Computed values

Within HSE06 on r2SCAN geometries, an O atom (bonded to 1 In, 2 Ga and 1 Zn; 3.37 Å from the defect) at interstitial H (charge +1; as a hydroxyl; nearest metals Ga at 2.5 Å, Zn at 2.5 Å, Zn at 2.9 Å, In at 3.1 Å and In at 3.4 Å) in a-InGaZnO4 (low density, 5.24 g/cc) (remark: such values missed their lab check; a learned potential made the glass) is found to have a NQCC C_Q for ¹⁷O of 0.21 MHz.